Crystal & Space group & Theory & Density of states within about 0.4 eV of the Fermi level [states/eV per atom] \\
\hline
Ti6WIr5 & Cmmm & r2SCAN & 0.809 \\